Computed values

With transition-state theory on PBEsol, we obtain for a lone Mn adatom at a square-microfaceted A step on Pd(111) (remark: the same calculation in r2SCAN+rVV10 missed its lab check on barriers; only a scale, as the barrier is under 3 kT) a Γ_hop per path on the terrace at 250 °C of 2.5e+11 s⁻¹ and a Γ_hop per path on the terrace at 400 °C of 4.1e+11 s⁻¹.